Computed values

GGA-PBE predicts that the (11-20) surface of MgCdSe2 [P3m1] (4.3 Å film) has a surface energy of 0.28 J/m2.

GGA-PBE gives rock-salt scandium(III) nitride (110) [Fm-3m, No. 225] (slab thickness = 12.8 Å) a surface energy of 2.64 J/m2.

GGA-PBE gives wurtzite gallium monophosphide (10-10) (slab thickness = 13.4 Å) a surface energy of 0.64 J/m2. In experiments on GaP (F-43m), the surface energy is 2.6 J/m² (single crystal, (100) face, indentation bend fracture).

SevenNet-l3i5 (machine-learned potential) predicts that δ′-dititanium nitride (110) (slab thickness = 4.4 Å) has a surface energy of 2.03 J/m2.

GGA-PBEsol predicts that hexagonal tungsten monophosphide (11-20) [P-6m2, No. 187] (slab thickness = 4.8 Å) has a surface energy of 2.44 J/m2.

PET-OMAD-S (machine-learned potential) predicts that tetragonal Sc4InN5 (100) [I4/m, No. 87] (slab thickness = 7.2 Å) has a surface energy of 1.64 J/m2.

MACE-MPA-0 (machine-learned potential) gives cubic MnCrGe2 (110) [Fm-3m, No. 225] (slab thickness = 8.2 Å) a surface energy of 0.56 J/m2.

GGA-PBEsol gives the (110) surface of Heusler VMn2Al [Fm-3m] (6.1 Å film) (remark: doubtful) a surface energy of 2.79 J/m2.